CdTlSbCl6(11-20) surface (space group P312, trigonal), film thickness 13.7 Å by HSEsol -> ionization energy 7.2 eV
lizardite (Mg3H4Si2O9) (space group P31m, trigonal), free-standing 2D crystal, 2 ML by r2SCAN+rVV10 (remark: doubtful) -> ionization energy 0.8 eV
MgBaS2(100) surface (space group Pmmn, orthorhombic), film thickness 12.5 Å by GGA-PBEsol -> ionization energy 4.8 eV
YLi2RbCl6(11-20) surface (space group R-3, rhombohedral), film thickness 6.5 Å by r²SCAN -> ionization energy 7.3 eV